Relaxed structures from a DFT study of Ga on Si's site near the interface of SiO2 on the polar faces of Al0.25Ga0.75N

They can include metastable forms and reference structures, such as a clean host or a free molecule. Learned potentials proposed many of the starting structures, and made any amorphous part.

A periodic cell (Al40Ga119H12N150O146Si65, net moment 1 μB), relaxed in HSE06:
532
Lattice="11.0371 11.4701 0 -11.9201 11.4701 0 0.8757 -0.6175 24.9292" pbc="T T T"
N -2.991 7.171 0.472
N -9.161 8.846 0.451
N -3.341 18.683 0.508
N 4.629 10.973 0.613
N -6.852 11.092 0.596
N -2.084 4.139 0.686
N 0.156 6.442 0.704
N -6.06 7.933 0.68
N -2.489 15.599 0.658
N 5.794 16.339 0.737
N 2.863 17.169 0.712
N -0.25 17.901 0.713
N 3.268 5.752 0.802
N 5.457 7.897 0.75
N 0.619 14.81 0.82
N -5.66 16.412 0.753
N -1.114 1.115 0.936
N 1.036 3.392 0.868
N -0.683 9.541 0.887
N -3.695 10.306 0.863
N 7.787 10.295 0.863
N 1.464 11.768 0.853
N -10.036 11.894 0.885
N -1.499 12.559 0.918
N 6.777 13.34 0.872
N -4.671 13.382 0.854
N -1.144 21.035 0.861
N 3.701 14.109 0.975
N -7.767 14.185 0.967
Ga -3.455 5.399 1.244
Ga -7.372 9.315 1.214
Ga -3.844 16.876 1.245
Ga -0.334 4.695 1.348
Ga -1.186 7.703 1.26
Ga -4.263 8.498 1.309
Ga 7.225 8.479 1.345
N 2.337 8.771 1.258
Al -10.408 10.071 1.292
Ga -8.17 12.341 1.326
Ga -0.736 16.139 1.322
Ga 1.504 18.496 1.267
Ga -1.572 19.18 1.271
Al 5.024 6.187 1.444
Ga 4.127 9.217 1.375
Al -1.974 10.821 1.442
Ga 6.346 11.523 1.377
Ga -5.115 11.563 1.354
Ga 3.308 12.251 1.352
Al 0.204 13.061 1.444
Ga -2.861 13.836 1.387
Ga 8.562 13.847 1.415
Ga 2.366 15.415 1.421
Al 4.584 17.634 1.364
Al 0.585 1.653 1.472
Ga 2.791 3.972 1.452
Ga 1.869 7.004 1.482
Al 1.072 10.004 1.482
Al 9.49 10.838 1.453
Ga 5.469 14.619 1.506
Ga -5.979 14.667 1.478
N -3.445 5.442 3.235
N -1.208 7.71 3.24
N -7.363 9.231 3.216
N -3.86 16.915 3.233
N -1.615 19.186 3.235
N 0.674 21.454 3.208
N 0.625 1.641 3.332
N -0.32 4.678 3.293
N 5.011 6.204 3.334
N -4.32 8.477 3.257
N 7.192 8.466 3.291
N -2.047 10.788 3.316
N 9.452 10.785 3.322
N -5.143 11.564 3.3
N 6.346 11.553 3.319
N -8.188 12.327 3.292
N 3.294 12.301 3.315
N 0.207 13.112 3.31
N -2.923 13.864 3.332
N -0.731 16.154 3.269
N 4.572 17.684 3.268
N 1.549 18.481 3.253
N 2.817 3.981 3.382
N 1.937 6.919 3.436
N 4.2 9.228 3.373
N 1.032 10.037 3.375
N 8.533 13.866 3.353
N -5.989 14.678 3.399
N 5.474 14.667 3.416
N 2.378 15.46 3.354
Al 2.388 8.751 3.796
Ga -2.092 4.2 3.928
Ga -2.972 7.213 3.901
Al -6.053 7.984 3.861
Al 5.462 7.971 3.939
Ga -0.73 9.498 3.926
Ga -3.823 10.273 3.914
Ga 7.67 10.262 3.935
Ga -6.899 11.022 3.917
Ga -9.963 11.801 3.881
Ga 1.509 11.811 3.946
Ga -1.577 12.582 3.922
Ga 9.884 12.587 3.936
Ga -7.777 14.123 3.948
Ga 3.688 14.112 3.95
Ga 0.6 14.899 3.939
Ga -2.506 15.668 3.914
Al -5.578 16.439 3.933
Al 5.881 16.44 3.917
Al 2.832 17.212 3.903
Ga -0.253 17.94 3.876
Ga -3.376 18.681 3.909
Al 1.955 20.228 3.881
Ga -1.121 20.97 3.874
Ga 1.031 3.435 3.957
Al 3.27 5.717 3.984
Ga 0.132 6.455 3.951
Ga 4.597 11.014 3.979
Ga -4.691 13.345 3.959
Ga 6.774 13.336 3.978
N -6.063 8.022 5.772
N 5.445 8.003 5.834
N 2.411 8.732 5.812
N -9.976 11.81 5.826
N -5.572 16.432 5.826
N 5.886 16.439 5.813
N 2.798 17.222 5.806
N -0.242 17.915 5.849
N 1.969 20.206 5.808
N -1.135 20.98 5.818
N 0.998 3.441 5.887
N -2.039 4.208 5.875
N 3.256 5.733 5.87
N 0.163 6.439 5.906
N -2.964 7.239 5.853
N -0.725 9.502 5.859
N -3.857 10.306 5.872
N 7.632 10.304 5.889
N -6.876 11.006 5.882
N 4.61 11.017 5.931
N 1.505 11.825 5.874
N -1.592 12.578 5.86
N 9.881 12.579 5.869
N -4.717 13.307 5.896
N 6.755 13.305 5.911
N -7.792 14.114 5.89
N 3.678 14.118 5.89
N 0.56 14.912 5.871
N -2.464 15.679 5.862
N -3.377 18.707 5.859
Al 1.933 6.982 6.412
Al 4.143 9.242 6.441
Al -7.33 9.251 6.444
Ga 1.065 10.016 6.438
Al 1.497 18.448 6.418
Ga 0.619 1.62 6.473
Ga 2.787 3.944 6.474
Al -0.3 4.684 6.475
Ga -3.4 5.458 6.519
Ga 5.032 6.23 6.53
Ga -1.191 7.736 6.488
Ga -4.306 8.505 6.494
Ga 7.195 8.498 6.518
Ga -2.052 10.783 6.46
Ga 9.439 10.777 6.453
Al -5.15 11.556 6.477
Al 6.334 11.555 6.502
Ga -8.214 12.31 6.476
Ga 3.266 12.314 6.503
Ga 0.175 13.096 6.486
Ga -2.927 13.864 6.451
Ga 8.543 13.864 6.461
Ga -6.01 14.651 6.492
Ga 5.459 14.656 6.488
Ga 2.343 15.426 6.451
Al -0.726 16.162 6.451
Ga -3.823 16.925 6.522
Ga 4.574 17.715 6.496
Ga -1.601 19.208 6.461
Ga 0.624 21.5 6.452
N 1.931 6.951 8.327
N -0.732 16.135 8.336
N 1.494 18.43 8.323
N 0.65 1.576 8.415
N 2.811 3.908 8.406
N -0.298 4.654 8.353
N -1.21 7.767 8.425
N -7.297 9.229 8.357
N 4.187 9.226 8.363
N -10.407 10.089 8.417
N 1.063 10.09 8.413
N -2.044 10.772 8.393
N 9.446 10.766 8.387
N -5.157 11.578 8.373
N 6.328 11.577 8.393
N -8.245 12.353 8.434
N 0.203 13.053 8.425
N -2.938 13.857 8.37
N 8.538 13.854 8.379
N -6.05 14.696 8.447
N 5.425 14.699 8.442
N 2.369 15.39 8.387
N -1.634 19.237 8.406
N -3.443 5.441 8.471
N 5.072 6.237 8.516
N -4.346 8.482 8.459
N 7.148 8.478 8.477
N 3.233 12.356 8.454
N -3.877 16.91 8.474
N 4.622 17.716 8.49
Ga 0.117 6.458 8.93
Ga 2.383 8.758 8.887
Al -7.797 14.144 8.943
Al 3.676 14.15 8.937
Ga -0.317 17.929 8.936
Ga 1.946 20.229 8.908
Ga 1.033 3.386 9.045
Ga -2.065 4.163 9.025
Ga 3.282 5.68 9.026
Ga -3.821 10.281 9
Ga 7.667 10.281 9.003
Ga -6.911 11.037 9.01
Ga 4.566 11.031 9.014
Al -9.966 11.837 9.031
Al 1.505 11.831 9.033
Ga -1.613 12.573 8.975
Ga 9.869 12.572 8.971
Ga -4.706 13.378 9.016
Ga 6.769 13.382 9.021
Ga 0.594 14.861 9.04
Ga -2.498 15.633 9.021
Ga 2.84 17.152 9.025
Ga -2.97 7.238 9.108
Al -6.053 8.006 9.146
Al 5.429 8.005 9.148
Ga -0.7 9.537 9.069
Al -5.592 16.418 9.148
Al 5.879 16.423 9.134
Ga -3.396 18.704 9.108
Ga -1.139 21.003 9.069
N 2.361 8.684 10.815
N -7.83 14.191 10.782
N 3.641 14.198 10.772
N 1.92 20.159 10.847
N -2.047 4.108 10.936
N 0.154 6.487 10.853
N -3.787 10.292 10.916
N 7.698 10.295 10.917
N -1.624 12.588 10.876
N 9.858 12.589 10.873
N -2.485 15.577 10.934
N -0.282 17.956 10.86
N 0.992 3.31 10.99
N 3.208 5.722 11.014
N -2.949 7.244 11.044
N -6.946 11.021 10.998
N 4.527 11.019 11.01
N 1.534 11.847 10.985
N -9.938 11.854 10.982
N -4.66 13.385 10.961
N 6.813 13.389 10.965
N 0.551 14.779 10.985
N 2.765 17.193 11.009
N -3.378 18.71 11.046
Al 1.878 6.953 11.136
N -6.135 8.081 11.136
N 5.348 8.081 11.137
N -0.654 9.579 11.068
N -5.604 16.404 11.111
N 5.87 16.409 11.095
N -1.094 21.048 11.069
Al 1.438 18.423 11.163
Ga -8.132 12.455 11.442
Ga 3.336 12.458 11.428
Ga -0.281 4.68 11.523
Ga -10.307 10.047 11.539
Ga -2.046 10.831 11.532
Ga 9.436 10.834 11.53
Ga -5.127 11.588 11.508
Ga 6.348 11.588 11.502
Al -2.898 13.839 11.548
Al 8.579 13.841 11.547
Ga -0.721 16.143 11.527
Al 0.546 1.542 11.55
Ga 2.751 3.895 11.648
Al -7.532 9.335 11.649
Al 3.935 9.323 11.628
Ga 1.175 10.031 11.553
Al 0.103 13.006 11.55
Ga -6.091 14.553 11.579
Ga 5.38 14.56 11.57
Ga 2.308 15.362 11.649
Ga -3.321 5.412 11.662
Ga -1.146 7.738 11.725
Ga -4.261 8.544 11.681
Ga 7.223 8.542 11.671
Ga -3.756 16.879 11.671
Ga -1.585 19.206 11.737
Ga 4.971 6.226 11.804
Ga 4.529 17.692 11.797
O -6.784 13.508 13.041
O 4.661 13.534 13.031
O -8.749 9.733 13.102
O 2.63 9.668 13.068
O 0.238 0.951 13.165
H 2.806 3.801 13.172
H -0.945 7.862 13.244
O -0.213 12.425 13.168
O -2.612 13.613 13.24
O 8.877 13.614 13.237
H 2.362 15.267 13.173
O -0.102 5.192 13.25
O -5.006 11.391 13.276
O 6.503 11.402 13.268
O -0.549 16.629 13.261
H -1.368 19.323 13.255
O -2.79 5.286 13.38
O -3.957 8.923 13.448
O 7.555 8.922 13.431
O -3.233 16.744 13.392
O 4.966 6.142 13.641
O 4.513 17.556 13.629
O -2.409 11.053 13.715
O 9.088 11.056 13.732
Si -1.628 12.559 13.945
Si 9.863 12.568 13.946
Si -3.99 10.418 14.023
Si 7.51 10.413 14.01
Si -1.4 5.286 14.184
Si -1.844 16.718 14.199
Si -6.691 13.78 14.646
Si 4.787 13.832 14.625
Si -8.468 9.299 14.688
Si 2.962 9.336 14.669
O 2.82 19.188 14.686
O 3.321 7.782 14.795
O 4.297 10.219 14.806
O -5.534 14.925 14.838
O 5.934 14.993 14.763
Si 4.162 6.409 15.01
O -7.099 10.07 14.981
Si 3.683 17.844 14.977
O -8.18 14.212 15.109
O -1.302 4.047 15.209
O 3.017 5.271 15.245
O -1.406 6.599 15.171
O 3.311 14.216 15.17
O -1.756 15.478 15.225
O 2.543 16.711 15.244
O -1.832 18.021 15.198
O -0.83 1.499 15.471
O -4.557 10.497 15.547
O 6.886 10.461 15.513
O 5.27 12.584 15.509
O -1.293 12.937 15.479
O -6.299 12.518 15.561
O 1.174 3.278 15.666
O 1.775 9.632 15.732
Si 5.362 11 15.736
O 0.722 14.7 15.677
Si 2.711 3.777 15.791
O -9.631 9.591 15.776
Si 2.246 15.233 15.83
O -3.745 5.645 15.899
Si -6.09 10.956 15.873
O -4.162 17.056 15.949
Si -0.391 2.994 15.984
Si -0.844 14.424 16.002
Si -4.787 15.546 16.137
Si 6.684 15.599 16.067
Si -2.552 6.719 16.284
Si -2.978 18.146 16.311
O -6.454 6.573 16.352
O 5.083 6.556 16.379
O -2.898 8.304 16.523
O 8.604 8.27 16.505
O -0.697 9.799 16.572
O -1.032 21.114 16.614
O 7.717 14.535 16.707
O -3.761 14.48 16.785
Si 0.822 9.444 17.046
Si 0.499 20.878 17.117
O 4.837 10.669 17.212
O -5.958 15.733 17.244
O 5.502 15.751 17.171
Si 9.439 9.405 17.316
Si -2.1 9.467 17.335
O 3.034 3.778 17.354
O -6.53 10.649 17.392
O 2.503 15.287 17.405
O -0.832 3.107 17.551
O 8.6 10.774 17.567
O -1.266 14.536 17.574
Si 5.597 5.76 17.73
O -2.033 6.226 17.738
O 0.814 7.922 17.671
O -2.999 10.779 17.665
Si 5.133 17.239 17.682
O -2.461 17.702 17.781
O 0.644 19.425 17.866
Si -2.388 3.013 18.04
Si -2.809 14.453 18.106
O -10.1 10.55 18.197
O 1.323 10.509 18.185
O -4.58 6.3 18.505
O 6.919 6.274 18.584
Si 3.069 4.645 18.69
Si 4.91 11.134 18.741
O 1.733 5.563 18.765
O 4.352 5.642 18.753
O -1.63 8.984 18.813
O 8.472 13.095 18.821
Si 2.663 16.097 18.77
O 3.941 17.095 18.753
O -2.104 20.407 18.824
Si -3.065 5.805 18.911
Si -6.567 11.149 18.924
Si 8.009 11.564 18.875
O -2.976 13.086 18.926
O -2.888 4.195 19.043
Si 1.237 7.083 19.015
O 6.428 11.519 19.032
Si -3.491 11.57 19.012
O 4.021 12.463 19.003
O 1.381 17.06 18.999
Si -3.466 17.268 18.974
O -7.501 12.474 19.068
O -3.289 15.659 19.09
Si 0.97 18.602 19.247
O -5.065 11.585 19.253
O 2.536 7.902 19.5
O 4.441 9.817 19.565
Si -10.315 11.116 19.71
Si 1.191 11.082 19.713
O 3.232 3.495 19.804
O 2.886 14.912 19.838
O 1.995 1.202 19.871
O -7.049 9.894 19.851
O 1.654 12.613 19.927
O 2.218 19.357 19.943
Si 3.116 13.329 20.045
Si -8.469 13.38 20.02
Si 9.871 9.888 20.14
O 11.11 10.908 20.129
O 0.071 6.935 20.16
Si -1.562 9.871 20.174
O 8.57 10.821 20.202
O -0.328 10.902 20.189
O -2.587 6.515 20.274
Si 3.239 9.079 20.324
O -2.87 10.79 20.291
O -2.944 17.953 20.345
O -0.303 18.512 20.263
Si -8.239 9.188 20.7
O 2.122 10.185 20.689
O -9.421 10.291 20.774
Si -1.294 7.145 21.017
Si -1.688 18.687 21.061
O -1.446 8.731 21.291
O -1.968 20.264 21.303
O 3.895 13.289 21.456
O -7.8 13.359 21.478
O 3.708 8.352 21.687
O 5.287 11.134 22.124
O -7.856 8.738 22.219
O -5.982 11.529 22.195
O -1.387 6.487 22.535
Si 4.798 12.594 22.58
Si -6.808 12.828 22.607
O -1.633 18.136 22.616
O 6.094 8.541 22.801
O 1.506 7.289 23.028
Si 2.898 8.073 23.058
O -5.406 8.7 23.202
O 4.907 15.661 23.221
O 1.17 18.785 23.245
O -0.016 4.272 23.284
O 1.216 11.771 23.321
O -1.326 13.347 23.323
O 6.009 13.394 23.304
O -5.94 13.988 23.319
O -3.152 15.121 23.31
O -0.52 15.862 23.271
O -4.158 17.465 23.331
O -1.293 1.9 23.393
O -2.704 4.102 23.385
O 2.755 4.693 23.387
O 5.497 5.199 23.36
O -4.106 6.271 23.374
O 2.312 16.166 23.35
O 1.51 0.852 23.519
Ga -5.457 10.458 23.537
O 4.23 18.092 23.531
O -2.82 8.323 23.562
O 8.5 8.305 23.566
Ga 5.916 10.316 23.589
O 10.265 10.313 23.631
O 7.66 10.81 23.577
O -3.689 10.922 23.606
Si 2.287 19.868 23.555
Ga 1.15 5.587 23.673
Si -2.541 6.743 23.656
O 2.779 9.566 23.701
O -9.47 9.868 23.703
O -1.132 10.239 23.666
O -7.832 12.158 23.741
Ga 6.567 15.167 23.709
Ga -4.872 15.507 23.706
Ga 0.757 17.058 23.681
Si -2.814 18.268 23.707
Si -1.281 3.448 23.801
Ga 6.227 6.959 23.772
O 3.996 7.056 23.795
Si -5.339 7.27 23.831
O 3.723 12.137 23.775
Si -1.648 14.841 23.76
Si 3.766 16.551 23.84
Ga -0.23 0.557 23.893
Ga -0.486 11.905 23.874
Si 4.02 5.39 24.005
Si -2.622 9.831 24.03
Si 8.805 9.824 24.034
Si 2.473 11.137 24.026
Si -9.222 11.422 24.061
H 1.547 14.216 24.728
H 1.943 2.759 24.775
H 0.183 9.008 24.796
H -3.797 12.745 24.761
H 7.609 12.701 24.778
H -0.317 20.502 24.771
H 4.644 13.507 24.89
H -6.794 13.656 24.882
